Simulation summary

Tersoff (force field) run on ordered Ge0.75Si0.25 (No. 51), under biaxial strain of +3% in the (010) plane finished: energy relative to the unstrained cell = 21.12 meV/atom, mean in-plane stress, positive in tension = 4.886 GPa
PET-MAD-S 1.6+D3(BJ) (machine-learned potential) run on rubidium hexafluorotantalate (No. 225), +1% uniaxial strain parallel to [111] finished: energy relative to the unstrained cell = 0.094 meV/atom, uniaxial stress, positive in tension = 0.130 GPa
r²SCAN run on AlGaHgS3Se (No. 1), under biaxial strain of -1% in the (010) plane finished: energy relative to the unstrained cell = 1.190 meV/atom, mean in-plane stress, positive in tension = -0.815 GPa
r²SCAN run on ordered Mg0.25Cd0.5Hg0.25S (No. 6), -1.2% uniaxial strain parallel to [001] finished: energy relative to the unstrained cell = 0.532 meV/atom, uniaxial stress, positive in tension = -0.564 GPa
GGA-PBEsol run on Al2As3PSr3 (No. 5), -2.4% uniaxial strain parallel to [100] finished: energy relative to the unstrained cell = 3.693 meV/atom, uniaxial stress, positive in tension = -1.859 GPa
r²SCAN run on K2SnSe3 (P-1), -1% biaxial strain in the (001) plane finished: energy relative to the unstrained cell = 0.527 meV/atom, mean in-plane stress, positive in tension = -0.236 GPa
GGA-PBEsol run on wurtzite BAs (P63mc), -1.5% uniaxial strain along [0001] finished: energy relative to the unstrained cell = 3.727 meV/atom, uniaxial stress, positive in tension = -5.811 GPa
PET-OMat-S (machine-learned potential) run on YTlSe2 (P63/mmc), +1% biaxial strain in the (0001) plane finished: energy relative to the unstrained cell = 1.327 meV/atom, mean in-plane stress, positive in tension = 0.715 GPa
LDA run on ordered CdS0.25Se0.75 (No. 6), +1.6% (001) biaxial strain, out-of-plane dimension fixed finished: energy relative to the unstrained cell = 4.819 meV/atom, mean in-plane stress, positive in tension = 1.992 GPa
GGA-PBEsol run on ordered PbS0.2Se0.6Te0.2 (No. 107), -2.25% [001] uniaxial strain, lateral dimensions fixed finished: energy relative to the unstrained cell = 4.733 meV/atom, uniaxial stress, positive in tension = -2.706 GPa
LDA run on ordered Sc0.25Ga0.25Al0.5N (No. 160), under biaxial strain of +1.5% in the (0001) plane finished: energy relative to the unstrained cell = 6.191 meV/atom, mean in-plane stress, positive in tension = 5.840 GPa
Stillinger-Weber (force field) run on Zn2Cd4SeTe5 (P3m1), -1.5% biaxial strain in the (0001) plane finished: energy relative to the unstrained cell = 4.121 meV/atom, mean in-plane stress, positive in tension = -1.418 GPa
HSE06 run on ZnSnSb2 (I-42d), +2.4% biaxial strain in the (001) plane finished: energy relative to the unstrained cell = 8.028 meV/atom, mean in-plane stress, positive in tension = 1.856 GPa
PET-OMat-S (machine-learned potential) run on CrB-type tungsten monoboride, -2.4% uniaxial strain parallel to [010] finished: energy relative to the unstrained cell = 7.535 meV/atom, uniaxial stress, positive in tension = -9.844 GPa
MACE-MPA-0 (machine-learned potential) run on indium monosulfide (No. 58), under biaxial strain of +1% in the (001) plane finished: energy relative to the unstrained cell = 1.417 meV/atom, mean in-plane stress, positive in tension = 0.897 GPa
LDA run on LiNbO2 (P63/mmc), +0.8% biaxial strain in the (11-20) plane finished: energy relative to the unstrained cell = 1.385 meV/atom, mean in-plane stress, positive in tension = 2.928 GPa
PET-MAD-S 1.6 (machine-learned potential) run on lutetium chromium oxide Lu2CrO6 (No. 121), sheared by +1.5% between the [110] and [001] axes finished: energy relative to the unstrained cell = 0.174 meV/atom, shear stress = 0.280 GPa
GGA-PBEsol run on wurtzite-derived N3PZn2, +2% [100] uniaxial strain, lateral dimensions fixed finished: energy relative to the unstrained cell = 4.220 meV/atom, uniaxial stress, positive in tension = 6.422 GPa
CHGNet 0.3.0+D3(BJ) (machine-learned potential) run on strontium metavanadate (No. 12), under biaxial strain of +2.4% in the (010) plane finished: energy relative to the unstrained cell = 3.404 meV/atom, mean in-plane stress, positive in tension = 1.543 GPa
GGA-PBEsol run on α-quartz germania, under biaxial strain of -3% in the (0001) plane finished: energy relative to the unstrained cell = 5.400 meV/atom, mean in-plane stress, positive in tension = -2.201 GPa
GGA-PBEsol run on BrLi10N3 (No. 187), +2% (0001) biaxial strain, out-of-plane dimension fixed finished: energy relative to the unstrained cell = 3.065 meV/atom, mean in-plane stress, positive in tension = 2.236 GPa
MACE-MPA-0 (machine-learned potential) run on Li2MgSiTe4 (No. 121), +2% [100] uniaxial strain, lateral dimensions fixed finished: energy relative to the unstrained cell = 1.498 meV/atom, uniaxial stress, positive in tension = 0.779 GPa
GGA-PBEsol run on orthorhombic lanthanum gallate, sheared by +1.5% between the [001] and [010] axes finished: energy relative to the unstrained cell = 0.778 meV/atom, shear stress = 1.415 GPa
CHGNet 0.3.0 (machine-learned potential) run on fluorite-type CoSi2 (Fm-3m), +3% biaxial strain in the (110) plane finished: energy relative to the unstrained cell = 10.40 meV/atom, mean in-plane stress, positive in tension = 4.468 GPa
rVV10 run on As2OSSe (No. 1), under biaxial strain of -2.4% in the (010) plane finished: energy relative to the unstrained cell = 2.560 meV/atom, mean in-plane stress, positive in tension = -0.820 GPa
mBEEF run on ZnAl2O4 spinel (Fd-3m), -2.25% uniaxial strain along [111] finished: energy relative to the unstrained cell = 5.689 meV/atom, uniaxial stress, positive in tension = -8.538 GPa
PET-OMAD-S (machine-learned potential) run on platinum bismuth telluride PtBiTe (No. 31), +2.4% [001] uniaxial strain, lateral dimensions fixed finished: energy relative to the unstrained cell = 5.739 meV/atom, uniaxial stress, positive in tension = 2.910 GPa
PET-OMat-S (machine-learned potential) run on cesium silver bismuth bromide double perovskite, +1.5% (001) biaxial strain, out-of-plane dimension fixed finished: energy relative to the unstrained cell = 2.148 meV/atom, mean in-plane stress, positive in tension = 0.576 GPa
r²SCAN run on yttrium scandium indium nitride Y3Sc2InN6 (No. 12), +1.2% uniaxial strain parallel to [010] finished: energy relative to the unstrained cell = 1.604 meV/atom, uniaxial stress, positive in tension = 3.158 GPa
rVV10 run on platinum(II) sulfide (No. 131), +2% uniaxial strain parallel to [100] finished: energy relative to the unstrained cell = 3.407 meV/atom, uniaxial stress, positive in tension = 2.833 GPa
optB88-vdW run on wurtzite zinc sulphide (No. 186), -1.6% uniaxial strain parallel to [11-20] finished: energy relative to the unstrained cell = 1.523 meV/atom, uniaxial stress, positive in tension = -1.373 GPa
GGA-PBEsol run on half-Heusler HfPtGe (F-43m), +1.2% uniaxial strain along [001] finished: energy relative to the unstrained cell = 1.045 meV/atom, uniaxial stress, positive in tension = 1.508 GPa